Relaxed structures from a DFT study of H on N's site at the threading edge (a-type) dislocation in AlN (P63mc)

They can include metastable forms and reference structures, such as a clean host or a free molecule. Learned potentials proposed many of the starting structures, and made any amorphous part.

The defect in the dipole's cell (Al340HN339, charge -2), relaxed in r2SCAN:
680
Lattice="26.4386 0 -0.0002 1.6211 26.9622 -0.0001 0 0 9.9566" pbc="T T T"
Al 24.292 21.617 0.074
N 8.992 9.05 1.822
N 22.216 16.267 1.826
N 25.11 16.378 1.835
N 19.332 16.466 1.85
N 20.984 19.077 1.808
N 26.312 19.294 1.849
N 19.971 21.927 1.844
N 22.178 0.123 1.901
N 18.905 0.156 1.898
N 25.501 0.26 1.9
N 2.384 0.434 1.897
N 15.572 0.364 1.894
N 5.695 0.604 1.897
N 12.254 0.572 1.896
N 8.974 0.673 1.898
N 20.563 2.799 1.895
N 23.795 2.815 1.897
N 0.637 2.934 1.898
N 17.321 2.882 1.896
N 3.954 3.107 1.898
N 14.015 3.072 1.897
N 7.312 3.31 1.901
N 10.659 3.298 1.9
N 19.009 5.505 1.892
N 22.182 5.468 1.891
N 25.367 5.512 1.893
N 2.158 5.642 1.898
N 15.807 5.624 1.898
N 12.521 5.846 1.906
N 5.457 5.858 1.907
N 8.991 6.243 1.933
N 20.662 8.182 1.881
N 23.722 8.178 1.881
N 17.624 8.276 1.883
N 26.775 8.266 1.882
N 3.341 8.45 1.88
N 14.636 8.452 1.881
N 6.218 8.739 1.857
N 11.764 8.735 1.858
N 22.197 10.883 1.868
N 25.181 10.932 1.869
N 19.221 10.956 1.872
N 1.694 11.102 1.873
N 16.281 11.128 1.876
N 4.598 11.354 1.871
N 13.381 11.362 1.872
N 7.494 11.604 1.858
N 10.489 11.605 1.859
N 20.731 13.627 1.857
N 23.678 13.595 1.85
N 17.813 13.808 1.869
N 26.607 13.756 1.863
N 3.072 14.003 1.871
N 14.906 14.028 1.874
N 5.998 14.216 1.87
N 11.982 14.225 1.871
N 8.991 14.291 1.869
N 1.551 16.66 1.861
N 16.428 16.703 1.869
N 4.49 16.858 1.871
N 13.486 16.879 1.874
N 7.482 16.963 1.875
N 10.494 16.97 1.875
N 18.055 19.362 1.862
N 2.883 19.49 1.873
N 15.063 19.534 1.875
N 5.922 19.615 1.879
N 12.035 19.637 1.879
N 8.981 19.665 1.88
N 24.359 21.844 1.922
N 27.52 22.05 1.882
N 16.811 22.137 1.876
N 4.245 22.214 1.886
N 7.399 22.31 1.887
N 10.542 22.329 1.886
N 13.678 22.269 1.883
N 22.133 24.351 1.906
N 25.575 24.547 1.9
N 18.72 24.625 1.889
N 2.461 24.732 1.895
N 15.421 24.835 1.889
N 5.733 24.89 1.893
N 8.966 24.976 1.893
N 12.183 24.958 1.891
Al 23.692 15.373 2.446
Al 22.413 18.049 2.404
Al 19.44 18.245 2.447
Al 24.924 18.192 2.415
Al 22.178 1.927 2.474
Al 18.934 1.965 2.472
Al 25.457 2.044 2.477
Al 2.326 2.216 2.478
Al 15.634 2.156 2.474
Al 5.659 2.4 2.477
Al 12.304 2.371 2.475
Al 8.982 2.482 2.476
Al 20.588 4.596 2.476
Al 23.781 4.611 2.477
Al 0.568 4.721 2.479
Al 17.387 4.681 2.477
Al 3.843 4.888 2.483
Al 14.126 4.86 2.48
Al 7.206 5.095 2.502
Al 10.77 5.085 2.501
Al 19.114 7.303 2.479
Al 22.191 7.265 2.477
Al 25.276 7.308 2.479
Al 1.907 7.431 2.483
Al 16.063 7.419 2.482
Al 4.908 7.62 2.486
Al 13.07 7.611 2.485
Al 7.734 7.924 2.493
Al 10.245 7.919 2.492
Al 20.691 9.977 2.474
Al 23.704 9.973 2.473
Al 17.702 10.075 2.477
Al 26.705 10.064 2.476
Al 3.225 10.248 2.478
Al 14.754 10.254 2.478
Al 6.127 10.513 2.476
Al 11.854 10.511 2.475
Al 8.991 10.747 2.475
Al 19.231 12.75 2.469
Al 22.2 12.671 2.464
Al 25.181 12.723 2.465
Al 1.683 12.902 2.471
Al 16.299 12.93 2.473
Al 4.592 13.144 2.474
Al 13.387 13.153 2.475
Al 7.508 13.355 2.479
Al 10.472 13.356 2.479
Al 20.738 15.412 2.457
Al 17.822 15.606 2.466
Al 26.611 15.555 2.46
Al 3.068 15.803 2.469
Al 14.91 15.826 2.472
Al 6.006 15.992 2.477
Al 11.969 16.001 2.478
Al 8.987 16.062 2.479
Al 1.427 18.459 2.455
Al 16.511 18.502 2.465
Al 4.426 18.644 2.472
Al 7.458 18.745 2.476
Al 13.524 18.666 2.473
Al 10.5 18.752 2.476
Al 21.21 20.742 2.53
Al 18.307 21.145 2.459
Al 25.957 21.071 2.46
Al 2.692 21.271 2.467
Al 15.209 21.32 2.467
Al 5.838 21.399 2.472
Al 12.094 21.423 2.472
Al 8.971 21.451 2.473
Al 23.956 23.53 2.465
Al 20.348 23.684 2.456
Al 27.279 23.813 2.465
Al 17.017 23.914 2.462
Al 4.126 23.993 2.47
Al 7.362 24.097 2.472
Al 10.568 24.119 2.472
Al 13.773 24.056 2.468
Al 22.166 26.188 2.467
Al 25.492 26.317 2.473
Al 18.817 26.411 2.467
Al 2.377 26.508 2.475
Al 15.495 26.624 2.469
Al 5.688 26.677 2.474
Al 8.964 26.771 2.473
Al 12.216 26.754 2.471
N 7.704 7.833 4.345
N 10.276 7.83 4.344
N 8.991 10.716 4.331
N 22.198 12.649 4.35
N 23.697 15.345 4.327
N 20.714 15.375 4.335
N 26.637 15.519 4.344
N 22.237 17.993 4.293
N 25.094 18.142 4.32
N 19.351 18.206 4.32
N 1.508 18.43 4.343
N 21.208 20.753 4.311
N 18.929 1.993 4.386
N 22.18 1.958 4.387
N 25.461 2.077 4.386
N 15.628 2.187 4.385
N 2.331 2.251 4.387
N 5.667 2.431 4.391
N 12.297 2.401 4.39
N 8.983 2.506 4.391
N 20.589 4.611 4.381
N 23.782 4.628 4.381
N 0.567 4.742 4.383
N 17.388 4.696 4.383
N 3.842 4.912 4.388
N 14.128 4.881 4.387
N 7.226 5.129 4.395
N 10.754 5.119 4.394
N 19.117 7.299 4.371
N 22.191 7.264 4.371
N 25.273 7.307 4.371
N 1.894 7.423 4.37
N 16.076 7.408 4.371
N 4.879 7.595 4.364
N 13.101 7.585 4.365
N 20.688 9.962 4.363
N 23.705 9.959 4.362
N 26.712 10.046 4.363
N 17.694 10.056 4.365
N 3.233 10.225 4.365
N 14.746 10.23 4.367
N 6.133 10.482 4.356
N 11.849 10.481 4.356
N 19.214 12.722 4.355
N 25.192 12.699 4.351
N 1.703 12.873 4.359
N 16.278 12.901 4.362
N 4.612 13.116 4.361
N 13.371 13.127 4.363
N 7.519 13.331 4.353
N 10.464 13.334 4.354
N 17.792 15.569 4.353
N 3.095 15.772 4.358
N 14.889 15.8 4.362
N 6.023 15.972 4.361
N 8.99 16.046 4.361
N 11.957 15.982 4.362
N 16.473 18.48 4.357
N 4.461 18.63 4.363
N 7.471 18.737 4.367
N 10.498 18.743 4.368
N 13.508 18.653 4.365
H 23.596 20.507 4.385
N 18.276 21.148 4.363
N 26.083 21.062 4.362
N 2.728 21.276 4.373
N 15.196 21.321 4.372
N 5.852 21.405 4.376
N 12.091 21.426 4.374
N 8.976 21.455 4.375
N 23.919 23.604 4.389
N 20.335 23.715 4.377
N 17.011 23.938 4.378
N 27.293 23.86 4.386
N 4.137 24.021 4.383
N 7.369 24.116 4.381
N 10.57 24.134 4.38
N 13.771 24.073 4.379
N 22.161 26.229 4.392
N 18.809 26.45 4.382
N 25.491 26.359 4.389
N 2.386 26.551 4.387
N 5.697 26.709 4.386
N 15.488 26.655 4.383
N 8.969 26.795 4.385
N 12.214 26.777 4.384
Al 5.441 5.866 4.942
Al 12.536 5.852 4.941
Al 8.987 6.298 4.862
Al 8.991 8.991 4.944
Al 22.219 16.275 4.935
Al 19.323 16.446 4.947
Al 25.112 16.394 4.938
Al 20.89 19.062 4.913
Al 18.033 19.347 4.946
Al 26.395 19.289 4.947
Al 19.983 21.913 4.934
Al 22.185 0.136 4.961
Al 18.911 0.171 4.957
Al 25.493 0.274 4.966
Al 15.577 0.386 4.959
Al 2.378 0.457 4.965
Al 5.692 0.624 4.963
Al 12.257 0.591 4.96
Al 8.974 0.688 4.961
Al 20.567 2.809 4.962
Al 23.797 2.829 4.962
Al 17.325 2.898 4.959
Al 0.633 2.953 4.963
Al 3.949 3.13 4.962
Al 14.019 3.092 4.959
Al 7.311 3.333 4.955
Al 10.66 3.321 4.954
Al 19.017 5.511 4.961
Al 22.184 5.474 4.962
Al 25.363 5.522 4.961
Al 15.82 5.631 4.956
Al 2.145 5.653 4.958
Al 20.665 8.18 4.963
Al 23.722 8.178 4.962
Al 17.629 8.268 4.964
Al 26.771 8.264 4.964
Al 3.332 8.439 4.966
Al 14.644 8.436 4.965
Al 6.22 8.705 4.958
Al 11.76 8.7 4.957
Al 19.218 10.946 4.962
Al 22.199 10.88 4.96
Al 25.185 10.929 4.96
Al 1.7 11.092 4.963
Al 16.274 11.11 4.963
Al 4.607 11.335 4.963
Al 13.371 11.34 4.964
Al 7.503 11.577 4.963
Al 10.477 11.577 4.963
Al 20.729 13.619 4.954
Al 23.684 13.599 4.952
Al 17.803 13.787 4.958
Al 26.615 13.751 4.955
Al 3.083 13.987 4.96
Al 14.894 14.007 4.962
Al 6.008 14.199 4.964
Al 11.969 14.206 4.965
Al 8.989 14.277 4.964
Al 1.556 16.648 4.953
Al 16.421 16.684 4.957
Al 4.494 16.845 4.963
Al 13.477 16.864 4.964
Al 7.482 16.954 4.966
Al 10.49 16.96 4.966
Al 23.61 18.981 5.024
Al 2.9 19.485 4.961
Al 15.057 19.524 4.961
Al 5.924 19.613 4.966
Al 12.032 19.631 4.966
Al 8.979 19.663 4.967
Al 24.419 21.815 4.996
Al 16.817 22.139 4.958
Al 27.521 22.064 4.972
Al 4.238 22.223 4.967
Al 7.395 22.318 4.966
Al 10.542 22.335 4.965
Al 13.681 22.273 4.963
Al 22.166 24.364 4.957
Al 25.553 24.543 4.981
Al 18.738 24.643 4.955
Al 2.446 24.752 4.967
Al 5.726 24.908 4.965
Al 15.429 24.851 4.959
Al 8.965 24.989 4.964
Al 12.186 24.971 4.962
N 6.218 8.739 6.835
N 11.763 8.734 6.836
N 8.992 9.049 6.8
N 22.197 10.883 6.847
N 25.181 10.934 6.847
N 4.598 11.353 6.849
N 7.494 11.603 6.837
N 10.488 11.605 6.837
N 20.725 13.618 6.834
N 23.677 13.598 6.829
N 17.807 13.799 6.846
N 26.607 13.757 6.839
N 3.073 14.001 6.849
N 5.999 14.215 6.848
N 11.981 14.224 6.849
N 8.991 14.29 6.848
N 22.2 16.25 6.803
N 19.31 16.45 6.831
N 25.11 16.385 6.812
N 1.559 16.659 6.842
N 16.418 16.701 6.848
N 4.495 16.857 6.85
N 20.835 19.031 6.774
N 23.577 19.008 6.824
N 26.414 19.301 6.824
N 18.002 19.361 6.839
N 2.919 19.493 6.849
N 19.977 21.917 6.828
N 24.423 21.895 6.807
N 22.179 0.125 6.879
N 18.906 0.156 6.877
N 25.503 0.265 6.879
N 2.385 0.435 6.875
N 15.573 0.363 6.873
N 5.696 0.605 6.876
N 12.255 0.572 6.874
N 8.974 0.673 6.876
N 20.563 2.8 6.873
N 23.795 2.816 6.875
N 0.638 2.936 6.876
N 17.322 2.882 6.875
N 3.955 3.107 6.877
N 14.015 3.071 6.876
N 7.312 3.31 6.879
N 10.659 3.298 6.878
N 19.009 5.505 6.871
N 22.182 5.468 6.869
N 25.367 5.513 6.872
N 2.159 5.642 6.877
N 15.807 5.623 6.876
N 12.521 5.846 6.884
N 5.458 5.859 6.885
N 8.991 6.243 6.912
N 20.662 8.181 6.86
N 23.722 8.178 6.859
N 17.623 8.274 6.861
N 26.775 8.267 6.86
N 3.341 8.45 6.858
N 14.635 8.451 6.859
N 19.219 10.953 6.85
N 1.694 11.103 6.852
N 16.279 11.125 6.854
N 13.38 11.361 6.851
N 14.903 14.026 6.852
N 13.481 16.879 6.852
N 7.484 16.963 6.853
N 10.493 16.97 6.854
N 15.042 19.536 6.851
N 5.934 19.617 6.856
N 12.029 19.638 6.857
N 8.982 19.666 6.858
N 16.812 22.136 6.856
N 27.536 22.058 6.861
N 4.251 22.217 6.864
N 7.401 22.312 6.865
N 10.542 22.331 6.864
N 13.676 22.27 6.862
N 22.137 24.349 6.884
N 18.723 24.621 6.868
N 25.584 24.564 6.89
N 2.465 24.737 6.872
N 15.421 24.835 6.867
N 5.734 24.892 6.871
N 8.967 24.977 6.871
N 12.183 24.958 6.87
Al 19.226 12.743 7.448
Al 22.2 12.671 7.442
Al 25.181 12.725 7.443
Al 1.683 12.902 7.449
Al 20.722 15.396 7.436
Al 23.69 15.379 7.426
Al 17.806 15.593 7.445
Al 26.612 15.554 7.439
Al 3.073 15.799 7.449
Al 22.235 18.008 7.409
Al 19.353 18.229 7.442
Al 25.054 18.186 7.409
Al 1.482 18.461 7.449
Al 16.477 18.501 7.446
Al 18.31 21.137 7.437
Al 25.963 21.066 7.43
Al 2.7 21.272 7.447
Al 15.208 21.32 7.444
Al 12.093 21.424 7.45
Al 20.354 23.671 7.437
Al 27.284 23.816 7.448
Al 17.019 23.912 7.441
Al 4.128 23.994 7.449
Al 13.774 24.057 7.447
Al 22.168 26.186 7.447
Al 18.819 26.408 7.446
Al 15.495 26.623 7.447
Al 12.216 26.754 7.45
Al 22.178 1.928 7.453
Al 18.934 1.965 7.451
Al 25.458 2.047 7.457
Al 2.326 2.218 7.457
Al 15.635 2.155 7.452
Al 5.659 2.401 7.455
Al 12.304 2.371 7.453
Al 8.982 2.482 7.454
Al 20.588 4.596 7.455
Al 23.781 4.611 7.456
Al 0.569 4.722 7.458
Al 17.387 4.68 7.455
Al 3.843 4.889 7.461
Al 14.126 4.859 7.458
Al 7.206 5.095 7.48
Al 10.771 5.085 7.479
Al 19.113 7.302 7.457
Al 22.191 7.265 7.456
Al 25.276 7.309 7.457
Al 1.907 7.431 7.461
Al 16.062 7.418 7.46
Al 4.908 7.62 7.464
Al 13.07 7.61 7.464
Al 7.734 7.924 7.472
Al 10.244 7.918 7.471
Al 20.691 9.977 7.452
Al 23.704 9.973 7.451
Al 17.7 10.073 7.455
Al 26.705 10.064 7.454
Al 3.225 10.248 7.456
Al 14.752 10.252 7.456
Al 6.127 10.512 7.454
Al 11.853 10.511 7.454
Al 8.991 10.746 7.453
Al 16.295 12.925 7.451
Al 4.593 13.143 7.453
Al 13.385 13.152 7.454
Al 7.509 13.354 7.457
Al 10.471 13.356 7.457
Al 14.902 15.823 7.451
Al 6.008 15.99 7.456
Al 11.966 16 7.456
Al 8.987 16.061 7.457
Al 4.447 18.644 7.453
Al 7.464 18.744 7.455
Al 13.512 18.666 7.452
Al 10.498 18.751 7.455
Al 21.232 20.681 7.454
Al 5.842 21.4 7.45
Al 8.972 21.451 7.452
Al 23.965 23.518 7.464
Al 7.363 24.098 7.451
Al 10.568 24.119 7.45
Al 25.493 26.325 7.461
Al 2.378 26.51 7.454
Al 5.689 26.678 7.452
Al 8.965 26.772 7.451
N 21.207 20.748 9.237
N 19.117 7.298 9.35
N 22.191 7.263 9.349
N 25.273 7.306 9.349
N 1.894 7.423 9.348
N 16.076 7.408 9.349
N 4.879 7.595 9.343
N 13.101 7.585 9.343
N 7.704 7.833 9.323
N 10.276 7.83 9.323
N 20.687 9.962 9.341
N 23.705 9.958 9.34
N 26.712 10.045 9.341
N 17.694 10.056 9.344
N 3.234 10.224 9.343
N 14.747 10.23 9.345
N 6.133 10.482 9.334
N 11.849 10.481 9.335
N 8.991 10.716 9.309
N 22.197 12.647 9.327
N 19.215 12.722 9.335
N 25.193 12.696 9.329
N 1.704 12.872 9.337
N 16.279 12.901 9.341
N 4.612 13.116 9.339
N 13.371 13.127 9.341
N 7.519 13.331 9.332
N 10.463 13.334 9.332
N 23.695 15.338 9.303
N 20.717 15.375 9.315
N 26.635 15.513 9.322
N 17.792 15.569 9.333
N 3.093 15.772 9.337
N 14.889 15.8 9.341
N 6.022 15.972 9.339
N 8.99 16.046 9.34
N 11.957 15.982 9.341
N 22.238 17.986 9.28
N 25.095 18.111 9.282
N 19.358 18.209 9.325
N 1.499 18.433 9.34
N 16.474 18.481 9.339
N 4.458 18.63 9.345
N 7.47 18.737 9.347
N 10.498 18.744 9.347
N 13.508 18.653 9.346
N 18.277 21.147 9.342
N 26.083 21.066 9.329
N 15.196 21.321 9.35
N 18.929 1.991 9.365
N 22.18 1.954 9.366
N 25.459 2.072 9.366
N 15.629 2.187 9.363
N 2.331 2.251 9.366
N 5.667 2.431 9.37
N 12.297 2.4 9.368
N 8.983 2.506 9.369
N 20.589 4.61 9.359
N 23.782 4.627 9.36
N 0.567 4.74 9.361
N 17.388 4.696 9.361
N 3.841 4.912 9.366
N 14.128 4.881 9.365
N 7.225 5.129 9.374
N 10.754 5.119 9.373
N 2.731 21.277 9.353
N 5.853 21.405 9.354
N 12.091 21.426 9.353
N 8.976 21.455 9.354
N 23.9 23.543 9.388
N 20.335 23.712 9.356
N 17.01 23.938 9.357
N 27.295 23.858 9.365
N 4.138 24.021 9.362
N 7.37 24.116 9.36
N 10.57 24.134 9.359
N 13.771 24.073 9.358
N 22.162 26.222 9.371
N 25.485 26.342 9.375
N 18.809 26.448 9.361
N 2.386 26.549 9.366
N 5.697 26.709 9.365
N 15.488 26.654 9.362
N 8.969 26.795 9.364
N 12.214 26.777 9.363
Al 23.613 19.166 9.72
Al 8.987 6.298 9.84
Al 22.184 0.129 9.939
Al 18.913 0.168 9.934
Al 25.489 0.264 9.944
Al 15.578 0.385 9.937
Al 2.377 0.456 9.944
Al 5.692 0.624 9.941
Al 12.257 0.591 9.938
Al 8.974 0.688 9.939
Al 20.567 2.808 9.94
Al 23.797 2.827 9.941
Al 17.326 2.897 9.937
Al 0.631 2.95 9.942
Al 3.949 3.129 9.94
Al 14.019 3.092 9.937
Al 7.311 3.333 9.933
Al 10.66 3.321 9.932
Al 19.017 5.51 9.939
Al 22.184 5.474 9.94
Al 25.363 5.521 9.939
Al 15.82 5.63 9.935
Al 2.144 5.652 9.937
Al 5.44 5.866 9.92
Al 12.536 5.852 9.919
Al 20.665 8.179 9.941
Al 23.721 8.177 9.941
Al 17.63 8.268 9.942
Al 26.771 8.264 9.942
Al 3.332 8.438 9.944
Al 14.644 8.436 9.944
Al 6.22 8.705 9.936
Al 11.76 8.7 9.936
Al 8.991 8.991 9.923
Al 19.219 10.946 9.941
Al 22.198 10.879 9.938
Al 25.186 10.928 9.939
Al 1.7 11.091 9.941
Al 16.275 11.11 9.942
Al 4.607 11.335 9.941
Al 13.371 11.34 9.942
Al 7.503 11.577 9.941
Al 10.477 11.577 9.942
Al 20.73 13.62 9.934
Al 23.683 13.595 9.929
Al 26.614 13.749 9.935
Al 17.804 13.787 9.938
Al 3.082 13.987 9.938
Al 14.894 14.007 9.941
Al 6.007 14.199 9.943
Al 11.969 14.206 9.944
Al 8.989 14.277 9.943
Al 22.228 16.275 9.921
Al 19.326 16.443 9.927
Al 25.105 16.388 9.92
Al 1.551 16.647 9.931
Al 16.422 16.684 9.936
Al 4.492 16.845 9.942
Al 13.478 16.863 9.944
Al 7.481 16.954 9.945
Al 10.49 16.96 9.945
Al 20.914 19.08 9.891
Al 26.355 19.296 9.92
Al 18.036 19.351 9.927
Al 2.892 19.488 9.943
Al 15.058 19.524 9.942
Al 5.922 19.613 9.946
Al 12.033 19.632 9.945
Al 8.979 19.663 9.946
Al 19.995 21.904 9.891
Al 16.817 22.139 9.933
Al 27.51 22.06 9.94
Al 4.237 22.223 9.944
Al 7.395 22.317 9.944
Al 10.542 22.335 9.943
Al 13.681 22.273 9.941
Al 22.169 24.348 9.93
Al 25.534 24.501 9.946
Al 18.738 24.641 9.931
Al 2.444 24.749 9.944
Al 5.725 24.907 9.943
Al 15.429 24.851 9.937
Al 8.965 24.989 9.942
Al 12.186 24.971 9.94
